Computed values

LAK on r2SCAN geometries predicts that an O atom (bonded to 1 In and 3 Zn; 3.22 Å from the defect) at an O vacancy holding one H (charge +1; as H on metal; the missing O was bonded to 4 Zn; nearest metals Zn at 1.9 Å, Zn at 2.0 Å, Zn at 2.1 Å, Zn at 3.1 Å and Zn at 3.1 Å) in amorphous In-Zn oxide (In:Zn = 1:5) (remark: such values missed their lab check; a learned potential made the glass) has a C_Q(¹⁷O) of -1.55 MHz.
r²SCAN predicts that an O atom (bonded to 3 In; 3.65 Å from the defect) at an O vacancy (charge +2; the missing O was bonded to 3 In; nearest metals In at 2.0 Å, In at 2.1 Å, In at 2.2 Å, In at 3.4 Å and In at 3.6 Å) in In2O3 with an amorphous structure (remark: such values missed their lab check; a learned potential made the glass) has a C_Q(¹⁷O) of 4.25 MHz and a quadrupole asymmetry parameter η of 0.48.
LAK on r2SCAN geometries predicts that an O atom (neighbours Zn at 1.95 Å (which has 4 O), Zn at 1.98 Å (4 O), In at 2.04 Å (5 O), Zn at 2.06 Å (4 O); 3.08 Å from the defect) at an O vacancy with one H 3.9 Å away (charge -1; as H on metal; the missing O was bonded to 1 In and 3 Zn; the metals nearest to the vacant site are In at 1.7 Å, Zn at 1.8 Å, In at 2.4 Å, In at 2.5 Å and Zn at 3.2 Å) in amorphous indium zinc oxide with an atomic In:Zn ratio of 1:2 (remark: such values missed their lab check; a learned potential made the glass; it may ionize in a larger cell; metals trap two of the electrons, and in HSE06 such forms are almost never as stable as charge +1; includes a lasting rearrangement of the glass; the sign means little, as η is near 1) has a C_Q(¹⁷O) of 3.22 MHz and a quadrupole asymmetry parameter η of 0.92.
LAK on r2SCAN geometries gives an O atom (bonded to 1 In and 2 Zn; 2.72 Å from the defect) at interstitial H (charge -1; as H on metal; nearest metals Zn at 1.6 Å, Zn at 1.7 Å, In at 3.3 Å, Zn at 3.5 Å and In at 3.6 Å) in amorphous In-Zn oxide (In:Zn = 1:1) (remark: such values missed their lab check; a learned potential made the glass; usually not the lowest form at this charge; the sign means little, as η is near 1) a C_Q(¹⁷O) of 4.62 MHz.
r²SCAN predicts that an O atom (bonded to 2 In and 1 Ga; 2.62 Å from the defect) at interstitial H (charge +1; as a hydroxyl; nearest metals Ga at 2.5 Å, In at 2.5 Å, Ga at 2.7 Å, In at 2.7 Å and Ga at 3.0 Å) in amorphous indium gallium oxide with an atomic In:Ga ratio of 3:1 (remark: such values missed their lab check; a learned potential made the glass; includes a lasting rearrangement of the glass) has a C_Q(¹⁷O) of 4.12 MHz and a quadrupole asymmetry parameter η of 0.65.
HSE06 on r2SCAN geometries predicts that an O atom (bonded to 2 In and 1 Ga; to 3 In and 1 Ga without the defect; 2.31 Å from the defect) at an O vacancy (charge +2; the missing O was bonded to 2 In and 1 Ga; nearest metals Ga at 2.1 Å, In at 2.2 Å, In at 2.3 Å, In at 3.2 Å and Zn at 3.3 Å) in amorphous InGaZnO_x (In/Ga/Zn molar ratio 3/1/1) (remark: such values missed their lab check; a learned potential made the glass; includes a lasting rearrangement of the glass) has a C_Q(¹⁷O) of 5.00 MHz.
LAK on r2SCAN geometries predicts that an O atom (bonded to 2 In, 1 Ga and 1 Zn; 3.13 Å from the defect) at an O vacancy holding one H (charge +1; as H on metal; the missing O was bonded to 1 In, 2 Ga and 1 Zn; nearest metals Ga at 1.8 Å, In at 2.0 Å, Ga at 2.6 Å, Zn at 3.1 Å and Ga at 3.2 Å) in amorphous In-Ga-Zn oxide (In:Ga:Zn = 3:2:1) (remark: such values missed their lab check; a learned potential made the glass) has a C_Q(¹⁷O) of 3.79 MHz.
LAK on r2SCAN geometries gives an O atom (bonded to 1 In and 2 Ga; 3.84 Å from the defect) at interstitial H (charge -1; as H on metal; nearest metals Ga at 1.5 Å, Ga at 2.3 Å, Ga at 2.9 Å, Ga at 3.3 Å and In at 3.4 Å) in amorphous indium gallium oxide with an atomic In:Ga ratio of 1:5 (remark: such values missed their lab check; a learned potential made the glass; usually not the lowest form at this charge) a C_Q(¹⁷O) of 5.12 MHz.
r²SCAN gives an O atom (bonded to 2 In and 2 Zn; 3.88 Å from the defect) at an O vacancy (charge +2; the missing O was bonded to 1 In and 3 Zn; nearest metals Zn at 2.1 Å, Zn at 2.1 Å, In at 2.5 Å, Zn at 2.8 Å and In at 3.3 Å) in amorphous indium zinc oxide with an atomic In:Zn ratio of 1:3 (remark: such values missed their lab check; a learned potential made the glass) a C_Q(¹⁷O) of 0.77 MHz and a quadrupole asymmetry parameter η of 0.35.
r²SCAN predicts that an O atom (bonded to 3 In and 1 Ga; 2.65 Å from the defect) at an O vacancy holding two H (charge +2; as one H on metal and a hydroxyl; the missing O was bonded to 1 In, 2 Ga and 1 Zn; nearest metals Ga at 1.7 Å, Zn at 2.0 Å, In at 2.2 Å, Ga at 2.9 Å and In at 3.8 Å) in amorphous InGaZnO_x (In/Ga/Zn molar ratio 2/1/1) (remark: such values missed their lab check; a learned potential made the glass) has a C_Q(¹⁷O) of 1.76 MHz and a quadrupole asymmetry parameter η of 0.89.
r2SCAN with semicore states predicts that an O atom (bonded to 3 In at 2.05 to 2.14 Å) in amorphous indium gallium oxide with an atomic In:Ga ratio of 1:1 (defect-free, quenched sample 8) (remark: such values missed their lab check; a learned potential made the glass) has a C_Q(¹⁷O) of 5.26 MHz.
r²SCAN gives an O atom (bonded to 3 Ga; 2.86 Å from the defect) at interstitial H (charge +1; as a hydroxyl; nearest metals Ga at 2.5 Å, Ga at 2.6 Å, Ga at 2.6 Å, Ga at 3.1 Å and Ga at 3.2 Å) in amorphous InGaZnO_x (In/Ga/Zn molar ratio 1/4/1) (remark: such values missed their lab check; a learned potential made the glass) a C_Q(¹⁷O) of 5.81 MHz and a quadrupole asymmetry parameter η of 0.29.
r2SCAN with semicore states predicts that an O atom (bonded to 1 Ga and 3 Zn at 1.85 to 2.06 Å) in amorphous InGaZnO_x (In/Ga/Zn molar ratio 2/1/3) (defect-free, quenched sample 3) (remark: such values missed their lab check; a learned potential made the glass) has a C_Q(¹⁷O) of -2.88 MHz.
r²SCAN gives an O atom (bonded to 1 Ga and 3 Zn; 2.73 Å from the defect) (the lower in coupling of 2 such) at an O vacancy (charge +2; the missing O was bonded to 2 Ga and 2 Zn; nearest metals Ga at 1.8 Å, Ga at 2.0 Å, Zn at 2.1 Å, Zn at 2.6 Å and Zn at 3.4 Å) in amorphous Ga-Zn oxide (Ga:Zn = 1:1) (remark: such values missed their lab check; a learned potential made the glass) a C_Q(¹⁷O) of -3.81 MHz and a quadrupole asymmetry parameter η of 0.22.
HSE06 on r2SCAN geometries gives an O atom (bonded to 2 Ga and 1 Zn; 2.61 Å from the defect) at interstitial H (charge -1; as H on metal; nearest metals Ga at 1.6 Å, Zn at 1.9 Å, Ga at 3.0 Å, Ga at 3.2 Å and Ga at 3.2 Å) in amorphous gallium zinc oxide with an atomic Ga:Zn ratio of 5:1 (remark: such values missed their lab check; a learned potential made the glass; usually not the lowest form at this charge) a C_Q(¹⁷O) of 4.95 MHz.
r²SCAN predicts that an O atom (of a hydroxyl; neighbours Zn at 2.02 Å (which has 4 O), In at 2.19 Å (6 O), In at 2.25 Å (6 O); H at 1.017 Å; 1.02 Å from the defect) at interstitial H (charge +1; as a hydroxyl; nearest metals Ga at 2.5 Å, In at 2.6 Å, Zn at 2.7 Å, In at 2.8 Å and Ga at 2.8 Å) in amorphous InGaZnO_x (In/Ga/Zn molar ratio 2/3/1) (remark: such values missed their lab check; a learned potential made the glass) has a C_Q(¹⁷O) of -3.47 MHz and a quadrupole asymmetry parameter η of 0.34.
r2SCAN with semicore states gives an O atom (bonded to 2 Ga and 1 Zn at 1.81 to 1.98 Å) in amorphous InGaZnO_x (In/Ga/Zn molar ratio 2/1/2) (defect-free, quenched sample 5) (remark: such values missed their lab check; a learned potential made the glass; the sign means little, as η is near 1) a C_Q(¹⁷O) of -4.54 MHz.
HSE06 on r2SCAN geometries gives an O atom (bonded to 1 In and 2 Ga; 2.68 Å from the defect) at an O vacancy holding one H (charge +1; as H on metal; the missing O was bonded to 1 In and 2 Ga; nearest metals Ga at 1.7 Å, In at 2.0 Å, Ga at 2.6 Å, Ga at 3.3 Å and In at 3.4 Å) in amorphous In-Ga oxide (In:Ga = 1:2) (remark: such values missed their lab check; a learned potential made the glass) a C_Q(¹⁷O) of 5.20 MHz.
r²SCAN gives an O atom (bonded to 2 In and 1 Ga; 3.35 Å from the defect) at an O vacancy with one H 3.1 Å away (charge -1; as H on metal; the missing O was bonded to 1 In, 2 Ga and 1 Zn; the metals nearest to the vacant site are Zn at 1.6 Å, In at 2.0 Å, Ga at 2.3 Å, In at 3.2 Å and Ga at 3.4 Å) in amorphous InGaZnO4 of low density (5.24 g/cm³) (remark: such values missed their lab check; a learned potential made the glass; it may ionize in a larger cell; metals trap two of the electrons, and in HSE06 such forms are almost never as stable as charge +1) a C_Q(¹⁷O) of 6.15 MHz and a quadrupole asymmetry parameter η of 0.42.
HSE06 on r2SCAN geometries gives an O atom (bonded to 1 In and 3 Zn; 3.37 Å from the defect) at an O vacancy holding one H (charge -1; as H on metal; the missing O was bonded to 1 Ga and 3 Zn; nearest metals Zn at 1.5 Å, Ga at 1.7 Å, Zn at 2.0 Å, Zn at 2.3 Å and Ga at 3.5 Å) in amorphous InGaZnO_x (In/Ga/Zn molar ratio 1/3/6) (remark: such values missed their lab check; a learned potential made the glass; metals trap two of the electrons, and in HSE06 such forms are almost never as stable as charge +1) a C_Q(¹⁷O) of 1.61 MHz.
LAK on r2SCAN geometries predicts that an O atom (bonded to 4 Zn; 3.17 Å from the defect) at an O vacancy (charge +2; the missing O was bonded to 4 Zn; nearest metals Zn at 2.3 Å, Zn at 2.4 Å, Zn at 2.6 Å, Zn at 3.3 Å and Zn at 3.4 Å) in amorphous gallium zinc oxide with an atomic Ga:Zn ratio of 1:5 (remark: such values missed their lab check; a learned potential made the glass; the sign means little, as η is near 1) has a C_Q(¹⁷O) of 2.81 MHz.
LAK on r2SCAN geometries gives an O atom (bonded to 1 Ga and 3 Zn; 3.28 Å from the defect) at interstitial H (charge -1; as H on metal; nearest metals Zn at 1.7 Å, In at 2.0 Å, Zn at 2.8 Å, In at 3.3 Å and Zn at 3.4 Å) in amorphous InGaZnO_x (In/Ga/Zn molar ratio 1/1/4) (remark: such values missed their lab check; a learned potential made the glass; usually not the lowest form at this charge) a C_Q(¹⁷O) of -2.49 MHz.
r²SCAN gives an O atom (bonded to 2 In and 2 Zn; 3.40 Å from the defect) at interstitial H (charge +1; as a hydroxyl; nearest metals Zn at 2.4 Å, Zn at 2.5 Å, Zn at 2.7 Å, Zn at 2.8 Å and Ga at 3.1 Å) in amorphous InGaZnO_x (In/Ga/Zn molar ratio 3/1/2) (remark: such values missed their lab check; a learned potential made the glass) a C_Q(¹⁷O) of 1.38 MHz and a quadrupole asymmetry parameter η of 0.85.
LAK on r2SCAN geometries gives an O atom (bonded to 4 In; 3.21 Å from the defect) at an O vacancy holding one H (charge -1; as H on metal; the missing O was bonded to 3 In; nearest metals In at 1.8 Å, In at 2.0 Å, In at 3.0 Å, In at 3.5 Å and Zn at 3.5 Å) in amorphous indium zinc oxide with an atomic In:Zn ratio of 2:1 (remark: such values missed their lab check; a learned potential made the glass; it may ionize in a larger cell; metals trap two of the electrons, and in HSE06 such forms are almost never as stable as charge +1; includes a lasting rearrangement of the glass) a C_Q(¹⁷O) of 1.16 MHz.
r²SCAN predicts that an O atom (bonded to 3 In and 1 Zn; to 3 In without the defect; 3.05 Å from the defect) at an O vacancy (charge 0; the missing O was bonded to 4 In; nearest metals In at 1.9 Å, In at 2.3 Å, In at 2.5 Å, In at 2.7 Å and Zn at 3.1 Å) in amorphous indium zinc oxide with an atomic In:Zn ratio of 5:1 (remark: such values missed their lab check; a learned potential made the glass; it may ionize in a larger cell) has a C_Q(¹⁷O) of -2.98 MHz and a quadrupole asymmetry parameter η of 0.28.
r²SCAN predicts that an O atom (neighbours Ga at 1.84 Å (which has 4 O), In at 2.05 Å (6 O), In at 2.10 Å (5 O); 3.77 Å from the defect) at interstitial H (charge -1; as H on metal; nearest metals Zn at 1.9 Å, Ga at 2.0 Å, In at 2.1 Å, In at 3.1 Å and In at 3.1 Å) in amorphous In-Ga-Zn oxide (In:Ga:Zn = 10:1:1) (remark: such values missed their lab check; a learned potential made the glass; usually not the lowest form at this charge) has a C_Q(¹⁷O) of 4.43 MHz and a quadrupole asymmetry parameter η of 0.38.
r²SCAN gives an O atom (bonded to 2 In, 1 Ga and 1 Zn; 3.65 Å from the defect) at interstitial H (charge -1; as H on metal; nearest metals Ga at 1.6 Å, In at 2.2 Å, Zn at 2.6 Å, Zn at 2.7 Å and Ga at 3.6 Å) in amorphous InGaZnO_x (In/Ga/Zn molar ratio 1/1/2) (remark: such values missed their lab check; a learned potential made the glass; usually not the lowest form at this charge; includes a lasting rearrangement of the glass) a C_Q(¹⁷O) of 2.84 MHz and a quadrupole asymmetry parameter η of 0.58.
r²SCAN predicts that an O atom (bonded to 1 Ga and 2 Zn; 2.77 Å from the defect) at an O vacancy (charge +2; the missing O was bonded to 3 Ga; nearest metals Ga at 2.3 Å, Ga at 2.4 Å, Ga at 2.7 Å, Zn at 2.9 Å and Ga at 3.1 Å) in amorphous gallium zinc oxide with an atomic Ga:Zn ratio of 2:1 (remark: such values missed their lab check; a learned potential made the glass; includes a lasting rearrangement of the glass) has a C_Q(¹⁷O) of 4.68 MHz and a quadrupole asymmetry parameter η of 0.06.
LAK on r2SCAN geometries gives an O atom (bonded to 3 Ga; 3.53 Å from the defect) (the lower in coupling of 2 such) at interstitial H (charge -1; as a hydroxyl; nearest metals Ga at 2.4 Å, Ga at 2.4 Å, Ga at 2.5 Å, Ga at 3.0 Å and Ga at 3.2 Å) in Ga2O3 with an amorphous structure (remark: such values missed their lab check; a learned potential made the glass; metals trap two of the electrons) a C_Q(¹⁷O) of 5.07 MHz.
HSE06 on r2SCAN geometries gives an O atom (bonded to 3 In; to 4 In without the defect; 2.38 Å from the defect) at an O vacancy holding one H (charge -1; as H on metal; the missing O was bonded to 4 In; nearest metals In at 1.5 Å, In at 2.1 Å, In at 2.2 Å, In at 2.5 Å and Zn at 3.7 Å) in amorphous InGaZnO_x (In/Ga/Zn molar ratio 5/1/6) (remark: such values missed their lab check; a learned potential made the glass; it may ionize in a larger cell; metals trap two of the electrons, and in HSE06 such forms are almost never as stable as charge +1) a C_Q(¹⁷O) of 5.18 MHz.
LAK on r2SCAN geometries gives an O atom (of a hydroxyl; neighbours Zn at 2.02 Å (which has 4 O), Zn at 2.03 Å (4 O), Zn at 2.08 Å (4 O); H at 0.997 Å; 1.0 Å from the defect) at interstitial H (charge +1; as a hydroxyl; nearest metals Zn at 2.3 Å, Zn at 2.4 Å, Zn at 2.6 Å, In at 2.8 Å and Zn at 3.0 Å) in amorphous In-Ga-Zn oxide (In:Ga:Zn = 5:1:3) (remark: such values missed their lab check; a learned potential made the glass) a C_Q(¹⁷O) of -4.32 MHz and a quadrupole asymmetry parameter η of 0.52.
LAK on r2SCAN geometries predicts that an O atom (bonded to 2 In, 1 Ga and 1 Zn; 3.38 Å from the defect) at interstitial H (charge +1; as a hydroxyl; nearest metals In at 2.6 Å, Zn at 2.7 Å, In at 2.8 Å, Zn at 2.9 Å and In at 3.0 Å) in amorphous In-Ga-Zn oxide (In:Ga:Zn = 1:2:1) (remark: such values missed their lab check; a learned potential made the glass) has a C_Q(¹⁷O) of 2.29 MHz.